Calculated properties

According to r²SCAN, an O atom (bonded to 2 Ga and 1 Zn; 2.88 Å from the defect) at an O vacancy holding one H (charge +1; as H on metal; the missing O was bonded to 1 In, 1 Ga and 1 Zn; nearest metals Ga at 1.7 Å, Zn at 2.0 Å, In at 2.3 Å, Ga at 2.8 Å and Ga at 3.3 Å) in amorphous InGaZnO4 of low density (5.53 g/cm³) (remark: such values missed their lab check; a learned potential made the glass; includes a lasting rearrangement of the glass) has a C_Q(¹⁷O) of 5.92 MHz and an EFG asymmetry parameter η of 0.28.